DFT results

Q: What does rMS-RPBEl give for Ba3Pd3Cu in No. 12?
A: The DOS within ~0.4 eV of EF is 0.378 states/eV per atom.

Q: What does r²SCAN+rVV10 give for FeCo3Si4 in R3?
A: The DOS within ~0.4 eV of EF is 0.420 states/eV per atom, the DOS spin polarization near EF is -41.93 % and the maximum site-projected spin moment is 0.832 μ_B.

Q: What does DFT-PBEsol give for In substituting for Zn (In_Zn) (14-fold site) in HfRh4NiZn2 in No. 123 (1 in 8)?
A: The DOS within ~0.4 eV of EF is 0.717 states/eV per atom, the DOS spin polarization near EF is -29.63 %, the net spin magnetisation per cell is 7.017 μ_B and the maximum site-projected spin moment is 0.843 μ_B.

Q: What does r²SCAN+rVV10 give for antiperovskite Co3CuN?
A: The DOS within ~0.4 eV of EF is 0.541 states/eV per atom, the DOS spin polarization near EF is -68.04 % and the maximum site-projected spin moment is 1.630 μ_B.